DFT results

crystal; system; method; remark; binding energy (positive if bound) relative to 2 separate atoms of interstitial H 8.3 Å into the Si0.75Ge0.25 (Fermi level at the VBM of Si0.75Ge0.25) [eV]; binding energy (positive if bound) relative to 2 separate atoms of interstitial H 8.3 Å into the Si0.75Ge0.25 (Fermi level at mid-gap of Si0.75Ge0.25) [eV]; binding energy (positive if bound) relative to 2 separate atoms of interstitial H 8.3 Å into the Si0.75Ge0.25 (Fermi level at the CBM of Si0.75Ge0.25) [eV]
2 H at a regular Si–Si bond near the interface of SiO₂ on Si₀.₇₅Ge₀.₂₅(001) held at the Si lattice constant by strain; in the Si₀.₇₅Ge₀.₂₅, 1.6 Å away from interface 1; r2SCAN; "one site in one model; includes a wider rearrangement of the stack; its depth differs with its charge; not checked against measurements"; 2.38; 2.80; 2.23